DFT results

Task: estimate the r²SCAN on HSE06 geometries result for the Mo(Hf) defect in m-HfO2 (charge -2, spin 1, about C1 symmetry, nucleus: Mo with 6 O at 2.06 to 2.36 Å, part of the defect and with the most spin) (remark: transition-metal guests' couplings missed their lab check; this charge is never the stable one; the orbital term is left out, and may be large).
Answer: isotropic ⁹⁵Mo hyperfine coupling a 106 MHz and axial ⁹⁵Mo hyperfine coupling b (A∥ = a + 2b) -10.3 MHz

Task: estimate the transition-state theory with Eckart tunneling on r²SCAN-D4//ωB97X-D3(BJ) result for the homogeneous gas-phase protolytic reaction between HfCl4 and HI producing HfCl3I and HCl (remark: the same calculation in ωB97M-V missed its lab check on rates).
Answer: log₁₀ of the second-order rate constant (cm³ molecule⁻¹ s⁻¹) in the infinite-pressure limit at 100 °C -16.4, log₁₀ of the second-order rate constant (cm³ molecule⁻¹ s⁻¹) in the infinite-pressure limit at 200 °C -15.6, log₁₀ of the second-order rate constant (cm³ molecule⁻¹ s⁻¹) in the infinite-pressure limit at 300 °C -15.0 and log₁₀ of the second-order rate constant (cm³ molecule⁻¹ s⁻¹) in the infinite-pressure limit at 400 °C -14.6

Task: estimate the ωB97M-V//ωB97X-D3(BJ) result for AsCl3⁺ → Cl⁺ + AsCl2 in the gas phase (remark: not checked against measurements).
Answer: dissociation energy (T = 0 K) 5.77 eV

Task: estimate the DFT (PBEsol) result for antipolar orthorhombic (Pbca) ZrO2 with Si on 3.12% of the cation sites and uncompensated vacancies on 3.12% of the O sites (stress-free, one quasi-random Zr31SiO62 cell) (remark: not checked against measurements).
Answer: pseudocubic lattice parameter, shortest axis 5.007 Å, intermediate pseudocubic lattice parameter 5.079 Å and long-axis lattice parameter of the pseudocubic cell 5.248 Å